Computed values

crystal & space group & case & theory & remark & result & experimental value \\
\hline
ZrTiSi2 & Amm2, No. 38 & - & r²SCAN & - & electron-phonon coupling strength λ 0.162; electronic MFP λe (T = 300 K) 15.79 nm & - \\
HfTi2FeOs2Al6 & Imm2, No. 44 & - & MACE-MPA-0 (machine-learned potential) & - & G_VRH 40.99 GPa; modulus of elasticity (Hill average) 114.1 GPa; max. Γ phonon freq. (computed cell) 387.3 1/cm; enthalpy of mixing ΔH_mix from the Imm2 end members HfTi2Os3Al6 and HfTi2Fe3Al6 -18.43 meV per atom; VRH Poisson's ratio 0.392; speed of sound (longitudinal, polycrystalline) 5.325 km/s & - \\
Ni2AgIn & P4/mmm, No. 123 & - & r²SCAN & - & atomic volume 14.3 Å3/atom & - \\
GaAl3N3P & Amm2, No. 38 & at 15 GPa & HSE06 & - & atomic volume 11.7 Å3/atom & - \\
Zr2GaN & Cm & - & PBEsol & - & DOS near EF (about ±0.4 eV) 0.380 states/eV per atom; max. Γ phonon freq. (computed cell) 537.4 1/cm & - \\
Cs2H2SSe & Pm, No. 6 & - & optB88-vdW & doubtful: it relaxed to a cell whose proportions differ from the given one's by over 8% & atomic volume 30.6 Å3/atom & - \\
Bi2O2Se (bismuth oxyselenide) & I4/mmm, No. 139 & +4.5% shear strain between [001] and [110] & PBE0 & without LO-TO splitting & ω_max(Γ) 442 1/cm & - \\
Pd2CuAl & I4/mmm & - & PBEsol & - & bulk modulus K 183 GPa & - \\
Ti2VMoC4 & P2/m, No. 10 & - & r²SCAN & - & DOS near EF (about ±0.2 eV) 0.383 states/eV per atom & - \\
BaSeSO6 & R3 & +1.6% biaxial strain in the (0001) plane, other dimensions held & rVV10 & - & strain-induced change in total energy 1.337 meV per atom; half-trace of the in-plane stress tensor (compression negative) 0.522 GPa & - \\
NaTlIn2Cl4 & P2/m, No. 10 & - & r2SCAN+rVV10 & - & ΔEf -1.26 eV atom⁻¹ & - \\
chalcopyrite cadmium silicon phosphide & - & at 2 GPa & PET-OMAD-S (machine-learned potential) & - & atomic volume 20.4 Å3/atom & - \\
ZnSnP2 & P-4m2 & +1.6% biaxial strain in the (001) plane, other dimensions held & CAM-B3LYP & - & calculated band gap Eg 3.58 eV & unstrained ZnSnP2 (I-42d): band gap 1.45 eV (298 K) \\
HgZrPd & P4/nmm, No. 129 & - & PBEsol+DMFT & - & largest long-lived d-shell local moment in the paramagnetic state 0.015 μ_B; largest instantaneous d-shell magnetic moment 0.726 μ_B; effective mass enhancement 1.004 & - \\
InSbS3 & C2/m, No. 12 & +1% biaxial strain in the (100) plane & r2SCAN+D3(BJ) & - & maximum first-shell In–neighbour separation r_max 2.622 Å; strain perpendicular to the (100) plane -0.787 % & - \\
ScNb2Al4 & I4/mmm, No. 139 & - & PBEsol+DMFT & - & largest long-lived d-shell local moment in the paramagnetic state 0.038 μ_B; largest instantaneous d-shell magnetic moment 1.756 μ_B; effective mass enhancement 1.065 & - \\
MgZn3Te2SSe & Amm2, No. 38 & - & r2SCAN+rVV10 & - & calculated band gap Eg 1.52 eV & - \\
BeZn2Ge3As6 & C2, No. 5 & - & PBEsol & - & DOS near EF (about ±0.4 eV) 0.076 states/eV per atom; G_VRH 42.72 GPa; modulus of elasticity (Hill average) 106.7 GPa; VRH Poisson's ratio 0.249; speed of sound (longitudinal, polycrystalline) 4.944 km/s; speed of sound (shear waves, polycrystal) 2.860 km/s & - \\
Cd3HgTe4 & R3m, No. 160 & at 1 GPa & PET-MAD-S 1.6 (machine-learned potential) & - & atomic volume 34.4 Å3/atom & - \\
Y2Se3 & R-3c & - & PBEsol & - & atomic volume 28.0 Å3/atom & - \\
Pb4Hg3S6Se & R3m & at 1 GPa & HSE06 & - & calculated band gap Eg 1.09 eV & - \\
Ti3TaAl2C2 & P3m1, No. 156 & - & OFR2 & - & DOS near EF (about ±0.2 eV) 0.353 states/eV per atom & - \\
BaSrPdAg & Amm2, No. 38 & -1% biaxial strain in the (001) plane & vdW-DF-cx & - & atomic volume 29.6 Å3/atom & - \\
FeCu2Sn4 & I4/mmm, No. 139 & - & r2SCAN+rVV10 & - & DOS near EF (about ±0.2 eV) 0.379 states/eV per atom & - \\